DFT-r2SCAN gives Ti2Ga2N [P-3m1] a volume per atom of 13.6 Å³/atom.

DFT-r2SCAN gives SrSc<sub>2</sub>AsS<sub>2</sub> [P-3m1, no. 164] a calculated density of 4.08 g/cc, a formation energy with respect to competing phases of 43 meV atom⁻¹, a cohesion energy of 5.14 eV/atom and a DOS at E<sub>F</sub> of 0.25 per eV per atom.

DFT-HSE06 gives BaY<sub>2</sub>S<sub>4</sub> [Pnma, no. 62] a theoretical direct band gap of 2.65 eV and a theoretical energy gap including spin-orbit interaction of 2.64 eV.

DFT-HSE06 gives V<sub>2</sub>Mo<sub>3</sub>O<sub>14</sub> [P2<sub>1</sub>/m, no. 11] a theoretical direct band gap of 2.66 eV.